Simulation summary

PBEsol gives C4Hf3NZr2 (Cm) (-2% isotropic strain within the (100) plane) a largest Zr–ligand distance in the first coordination shell of 2.324 angstrom and an out-of-plane strain ε⊥ for the (100) orientation of 1.045 %.
PBEsol gives the zirconium titanium hydride ZrTiH2 (Pmmm) (+2% uniaxial deformation along [010]) a largest Zr–ligand distance in the first coordination shell of 2.016 angstrom and a mean strain normal to the load axis of -0.576 %.
PBE gives the lead zirconium oxide PbZrO3 (Amm2) (+2.4% isotropic strain within the (001) plane) a largest Zr–ligand distance in the first coordination shell of 2.236 angstrom and an out-of-plane strain ε⊥ for the (001) orientation of -2.118 %.
PBE gives HfZrRe2Si2 (Amm2) (-0.75% uniaxial strain along [100]) a largest Zr–ligand distance in the first coordination shell of 3.003 angstrom and a mean strain normal to the load axis of 0.203 %.